Simulation summary

InGaZnO4 [P2/m], Ga on Zn's site next to a vacancy of Zn, Ga and Zn ordered in rows, charge 0, spin 1/2, about Cs symmetry; DD-PBE0 on HSE06 geometries (remark: this charge is never the stable one); summed spin population Σρ(Ga): 0.00 electrons; summed spin population Σρ(In): -0.02 electrons; summed spin population Σρ(O): 1.02 electrons; summed spin population Σρ(Zn): 0.00 electrons
beta-Ga2O3 [C2/m], vacancy of Ga, charge -2, spin 1/2, on the Ga site with 4 O at a mean 1.84 Å, about Cs symmetry; r²SCAN on HSE06 geometries (remark: the state is in doubt); summed spin population Σρ(Ga): -0.02 electrons; summed spin population Σρ(O): 1.02 electrons
wurtzite gallium mononitride, interstitial O, charge -1, spin 1/2, about Cs symmetry; r²SCAN on HSE06 geometries (remark: this charge is never the stable one); summed spin population Σρ(Ga): 0.00 electrons; summed spin population Σρ(N): 0.74 electrons; summed spin population Σρ(O): 0.26 electrons